Calculated properties

- Ba3Zr2O7 (space group I4/mmm): PBEsol calculated min. direct gap 3.209 eV
- orthorhombic Mg2PbSeTe2 (space group Imm2), -1% uniaxial strain parallel to [010]: BLYP+D3 cell volume per atom 35.4 Å³/atom
- monoclinic NbTiI8 (space group C2): HSE06 max. atomic spin moment ms 0.794 μB
- cubic InLi2Tm (space group Fm-3m), fixed TmAu2In cell: r²SCAN+rVV10 net magnetic moment μ 0.40 μ_B/atom
- hexagonal ZnSnS2 (space group P-6m2): HSE06 calculated min. direct gap 1.222 eV
- MoWSe4, ultrathin sheet, under an in-plane biaxial strain of +1%: LDA ionization energy 5.38 eV
- GaAlSb2 (space group Pmn21): PBEsol (remark: doubtful) CBM effective mass 0.04 m_0
- monoclinic FeNaO2 (space group C2/m): PBEsol volumetric mass density 4.427 g/cm^3, mean nearest-neighbor separation 2.090 Å, lattice parameter along the a axis 5.329 Å, unit-cell parameter b 2.951 Å, lattice parameter c 5.587 Å, β (conventional cell) 108.9 ° [measured: FeNaO2 (phase not stated): density 4.05 g/cm³]
- orthorhombic InPb2PO6 (space group Pmm2): r²SCAN+rVV10 calculated energy gap 1.72 eV
- rhombohedral RbIF2 (space group R-3m): SevenNet-0 (machine-learned potential) c11 15.07 GPa, c12 18.00 GPa, c13 16.72 GPa, c33 84.76 GPa, c44 3.70 GPa
- HfTiBr8 (space group P2): SevenNet-l3i5+D3(BJ) (machine-learned potential) bulk modulus K 12 GPa
- rhombohedral Al3In2P3As2 (space group R3m), +1.6% biaxial strain parallel to (0001): PBEsol cell volume per atom 23.9 Å³/atom
- ScZnGaO4 (space group R3m), on the lattice of ScZnAlO4: r²SCAN+rVV10 calculated min. direct gap 3.033 eV
- Ba4Ti3O10 (space group Cmce), -1.5% uniaxial strain along [010]: SevenNet-l3i5 (machine-learned potential) cell volume per atom 14.3 Å³/atom
- CsReSe4 (space group I41/amd): PBE CBM effective mass 0.75 m_0
- tetragonal SnHfO4 (space group P-4m2): MACE-MPA-0 (machine-learned potential) E_f -2.65 eV per atom